Calculated properties

MoCp2 adsorbed on Si-terminated Mo3Si(110) | r²SCAN+rVV10//rev-vdW-DF2 (remark: the same calculation in rev-vdW-DF2 missed its lab check) | formation energy relative to Mo(s), CH4(g) and H2(g) 11.86 eV
CH3CCHCCH3(ads) on CoSi(100) with Co/Si termination | r²SCAN+rVV10//rev-vdW-DF2 (remark: the same calculation in rev-vdW-DF2 missed its lab check; the slab's lower magnetic state isn't used) | ΔE_form (ref. CH4(g) and H2(g)) 4.86 eV
Cl_O defect in a-In-Ga-Zn-O with a cation ratio of In:Ga:Zn = 1:3:2, host O site with Ga/In/In/Zn neighbours originally at 1.85/2.06/2.12/2.47 Å, EF at CB minimum, w.r.t. ½Cl2 and ½O2 | HSE06 (relaxed in HSE06) (remark: a learned potential made the glass; not checked against measurements; one site in one model) | E_form, charge state +1 2.75 eV
N_O defect in a-In-Ga-Zn-O with a cation ratio of In:Ga:Zn = 4:1:1, O site, originally CN = 3 with r(O–Ga) = 1.85, 1.87 Å and r(O–In) = 2.13 Å, EC − EF = 0, w.r.t. ½N2 and ½O2 | hybrid DFT (HSE06) (remark: a learned potential made the glass; not checked against measurements, and a related check on crystals missed; a single hole may be bound too weakly; one site in one model) | E_form, charge state 0 4.54 eV
C2H5 adsorbed on Si-terminated tetragonal MoSi2(112) | optB88-vdW//rev-vdW-DF2 (remark: the same calculation in rev-vdW-DF2 missed its lab check) | ΔE_form (ref. CH4(g) and H2(g)) 0.18 eV
CH3CH(C)NCHCNCCH adsorbed on Ni(111) | rev-vdW-DF2 (remark: this method missed its lab check) | E_f [CH4(g)/NH3(g)/H2(g) reference] 9.36 eV
CHCHCC adsorbed on the Al-terminated Al3Ta(110) surface | RPBE//rev-vdW-DF2 (remark: the same calculation in rev-vdW-DF2 missed its lab check) | ΔE_form (ref. CH4(g) and H2(g)) 6.59 eV
self-trapped hole center in the peroxide configuration (q = +2) in amorphous In-Ga-Zn oxide (1:1:4 cation ratio), on atoms within a few Å of an O site at the top of the valence band, originally bonded to Zn at 1.93 Å, Zn at 1.98 Å, Zn at 2.00 Å, Zn at 2.04 Å, Fermi level at the conduction band minimum, against the perfect film | HSE06 (relaxed in HSE06) (remark: a learned potential made the glass; not checked against measurements, and a related check on crystals missed; one site in one model) | E_form, charge state +2 3.57 eV
Al(N(CH3)2)Cp adsorbed on Al/Ni-terminated NiAl(110) | optB88-vdW//rev-vdW-DF2 (remark: the same calculation in rev-vdW-DF2 missed its lab check) | formation energy ΔEf with respect to solid aluminum and gaseous CH4, NH3 and H2 5.20 eV
near-interfacial H_i defect in an a-HfO2/a-SiO2 stack, 2.5 Å inside a-SiO2 from interface 2, coordinated by 1 O (q = +1) or 1 Si (q = -1), EF = EV of a-HfO2, H2 molecule reference | DFT (r2SCAN) (remark: one site in one model; includes a wider rearrangement of the stack; the H stays a proton, with its electrons on the stack's own atoms; not checked against measurements) | E_form(q = 0) 1.64 eV
SiF3 adsorbed on Si-terminated NbSi2(10-12) | RPBE//rev-vdW-DF2 (remark: the same calculation in rev-vdW-DF2 missed its lab check) | E_f [HF(g)/SiH4(g)/H2(g) reference] -3.57 eV
BN adsorbed on the Si-terminated NiSi2(111) surface | r²SCAN+rVV10//rev-vdW-DF2 (remark: the same calculation in rev-vdW-DF2 missed its lab check) | E_f [BH3(g)/NH3(g)/H2(g) reference] 0.02 eV
CH3N(CH2)CH2CH2N(CH3)CH3(ads) on NiSi(111) with Ni/Si termination | rev-vdW-DF2 (remark: this method missed its lab check) | E_f [CH4(g)/NH3(g)/H2(g) reference] 4.26 eV
N_O defect in a-In-Ga-Zn-O with a cation ratio of In:Ga:Zn = 5:1:3, O site originally coordinated by Ga (1.88 Å) and three In (2.16, 2.18, 2.23 Å), EF at the CBM, referenced to ½N2 and ½O2 | hybrid DFT (HSE06) (remark: a learned potential made the glass; not checked against measurements, and a related check on crystals missed; one site in one model) | E_form, charge state +1 5.52 eV | E_form, charge state -1 4.65 eV
O_i in a-In-Zn-O (In:Zn = 2:1), site that forms a peroxide in charge state 0, with one O bonded to Zn at 2.08 Å and In at 2.18 and 2.44 Å and the other to In at 2.26 and 2.27 Å, EF at the CBM, referenced to ½O2 | DFT (r2SCAN) (remark: a learned potential made the glass; not checked against measurements, and a related check on crystals missed; one site in one model; includes a lasting rearrangement of the glass) | E_form, charge state -2 -0.37 eV
Al(Me-amd) adsorbed on Al-terminated RuAl(100), Me-amd: N,N'-dimethylacetamidinate | optB88-vdW//rev-vdW-DF2 (remark: the same calculation in rev-vdW-DF2 missed its lab check) | formation energy ΔEf with respect to solid aluminum and gaseous CH4, NH3 and H2 2.65 eV
CH3CC adsorbed on Ni-terminated δ-Ni2Si(100) (axes b < a < c) | optB88-vdW//rev-vdW-DF2 (remark: the same calculation in rev-vdW-DF2 missed its lab check) | ΔE_form (ref. CH4(g) and H2(g)) 3.56 eV
Cl_O defect in a-In-Ga-Zn-O with a cation ratio of In:Ga:Zn = 2:1:1, O site with In nearest neighbors at 2.10, 2.17, 2.19 and 2.38 Å before doping, EC − EF = 0, energies referred to ½Cl2 and ½O2 | HISS (remark: a learned potential made the glass; not checked against measurements; one site in one model) | E_form, charge state +1 2.34 eV | E_form, charge state -1 2.02 eV
Ir(PF3)2 adsorbed on Ir(111) | optB88-vdW//rev-vdW-DF2 (remark: the same calculation in rev-vdW-DF2 missed its lab check) | formation energy ΔEf with respect to solid iridium and gaseous HF, PH3 and H2 -5.28 eV
self-trapped holes (a peroxide at charge +2) in amorphous In-Ga-Zn oxide (In:Ga:Zn = 1:4:1), on atoms within a few Å of an O site at the top of the valence band, originally bonded to Ga at 1.82 Å, Zn at 2.00 Å, In at 2.12 Å, Fermi level at the conduction band minimum, against the perfect film | DFT (r2SCAN) (remark: a learned potential made the glass; not checked against measurements, and a related check on crystals missed; one site in one model; the holes would rather be in the valence band) | E_form, charge state +2 4.03 eV
Mo/N-terminated β-Mo2N(001) with adsorbed MoO2(HCl)N | rev-vdW-DF2 (remark: this method missed its lab check; some starts fell apart, so it may be short-lived) | formation energy relative to Mo(s), HCl(g), NH3(g), H2O(g) and H2(g) -2.30 eV
cyclo-C(CHCH2)CHCHCHCH_ads at the Rh(211) surface | RPBE//rev-vdW-DF2 (remark: the same calculation in rev-vdW-DF2 missed its lab check) | ΔE_form (ref. CH4(g) and H2(g)) 7.35 eV
Si_ad on Ru(10-15) | r²SCAN+rVV10//rev-vdW-DF2 (remark: the same calculation in rev-vdW-DF2 missed its lab check) | ΔE_form (ref. SiH4(g) and H2(g)) -2.45 eV
an interstitial O2 molecule in amorphous In-Ga oxide (In:Ga = 3:1), at a site beside a void where it rests at charge 0 as a triplet O2 molecule, with O bonded to no metal, and O bonded to no metal, Fermi level at the conduction band minimum, against O2 gas | HSE06 (relaxed in HSE06) (remark: a learned potential made the glass; not checked against measurements, and a related check on crystals missed; without dispersion; one site in one model) | E_form, charge state 0 1.32 eV | E_form, charge state -1 1.11 eV | E_form, charge state -2 0.66 eV